DFT results

Compound	Symmetry	Case	Functional	Result
ordered W0.5Mo0.5(101) surface	P4/nmm	terminated by half a plane of Mo, with WMo beneath	r²SCAN	Mo surface-atom displacement along the outward normal, referenced to the slab center -0.28 Å
NbMo4(110) surface	C2/m	Mo-terminated, with Mo and Nb beneath	r²SCAN	Mo surface-atom displacement along the outward normal, referenced to the slab center -0.20 Å
BaMnBiF(103) surface	P4/nmm	Ba-terminated, with MnBiF beneath	r²SCAN+rVV10	Ba surface-atom displacement along the outward normal, referenced to the slab center -0.30 Å
C10H14CdN4O4(011) surface	P-1	H-terminated, with H (out of NH2), C, C (out of CN), C, H, N (out of CN), NH (out of NH2), H and C beneath	r²SCAN+rVV10	H surface-atom displacement along the outward normal, referenced to the slab center 0.05 Å
tetragonal Ba2YCu3O6(103) surface	-	O-terminated, with O and O beneath	r²SCAN	O surface-atom displacement along the outward normal, referenced to the slab center -0.56 Å
Ru2O5(100) surface	C2/c	O-terminated, with Ru beneath	r²SCAN	O surface-atom displacement along the outward normal, referenced to the slab center 0.01 Å
BaRhIn2(010) surface	Cmcm	Ba-terminated, with 2 In beneath	r²SCAN	Ba surface-atom displacement along the outward normal, referenced to the slab center -0.10 Å
Gd3ScO(110) surface	Pm-3m	terminated by half a plane of GdScO, with 2 Gd beneath	r²SCAN	Sc surface-atom displacement along the outward normal, referenced to the slab center -0.18 Å; Gd surface-atom displacement along the outward normal, referenced to the slab center 0.04 Å; O surface-atom displacement along the outward normal, referenced to the slab center -1.33 Å
Au3In(010) surface	Pmmn	terminated by half a plane of AuIn, with 2 Au beneath	r²SCAN	In surface-atom displacement along the outward normal, referenced to the slab center -0.18 Å; Au surface-atom displacement along the outward normal, referenced to the slab center -0.30 Å
NbPdSi(100) surface	Pnma	Nb-terminated, with Pd beneath	r²SCAN	Nb surface-atom displacement along the outward normal, referenced to the slab center -0.41 Å
Y3Ge4	Cmcm	(010) surface, ending in half a plane of Ge over Y	r²SCAN	Ge surface-atom displacement along the outward normal, referenced to the slab center -0.48 Å
Sc6Se2S(010) surface	P2_1/c	Sc-terminated, with Sc and Se beneath	r²SCAN	Sc surface-atom displacement along the outward normal, referenced to the slab center -0.25 Å
BaDy2PdO5(101) surface	P4/mbm	Dy-terminated, with 2 O beneath	r²SCAN	Dy surface-atom displacement along the outward normal, referenced to the slab center -0.30 Å
M-Nb2O5(110) surface	-	terminated by 4 O, with 3 O beneath	r²SCAN	O surface-atom displacement along the outward normal, referenced to the slab center -0.04 Å
Y2Ru2Si2C	C2/m	(20-1) surface, ending in YSi over Ru	r²SCAN	Y surface-atom displacement along the outward normal, referenced to the slab center -0.08 Å; Si surface-atom displacement along the outward normal, referenced to the slab center -0.01 Å
HoAgSn(10-10) surface	P6_3mc	AgSn-terminated, with 2 Ho beneath	r²SCAN	Ag surface-atom displacement along the outward normal, referenced to the slab center -0.03 Å; Sn surface-atom displacement along the outward normal, referenced to the slab center 0.06 Å
tetragonal Mg2TiO4(001) surface	-	terminated by half a plane of Mg, with O beneath	r²SCAN	Mg surface-atom displacement along the outward normal, referenced to the slab center -0.76 Å
rock-salt HgTe(110) surface	Fm-3m	terminated by half a plane of HgTe, with HgTe beneath	r²SCAN+rVV10	Hg surface-atom displacement along the outward normal, referenced to the slab center -0.38 Å; Te surface-atom displacement along the outward normal, referenced to the slab center -0.07 Å
LiErO2	I41/amd	(103) surface, ending in Li over O and O	r²SCAN	Li surface-atom displacement along the outward normal, referenced to the slab center -0.49 Å
SrNi2Fe(PO4)3	Imma	(010) surface, ending in half a plane of O over half a plane of SrPO2, half a plane of O and NiO2	r²SCAN+U	O surface-atom displacement along the outward normal, referenced to the slab center -0.17 Å
Ag2ZrF6(101) surface	P4_2/mnm	AgF-terminated, with F beneath	r²SCAN	F surface-atom displacement along the outward normal, referenced to the slab center -0.25 Å; Ag surface-atom displacement along the outward normal, referenced to the slab center -0.46 Å
Ba8V7O22(20-1) surface	C2/m	terminated by 2 O (out of BaO2), with BaO, VO, Ba (out of BaO2) and O beneath	r²SCAN+U	O surface-atom displacement along the outward normal, referenced to the slab center -0.08 Å
ZnGaAlO4	Imma	(110) surface, ending in half a plane of Zn over 2 O	r²SCAN	Zn surface-atom displacement along the outward normal, referenced to the slab center -0.58 Å
In2Se5(101) surface	I4/m	Se-terminated, with In, Se and Se beneath	r²SCAN+rVV10	Se surface-atom displacement along the outward normal, referenced to the slab center 0.30 Å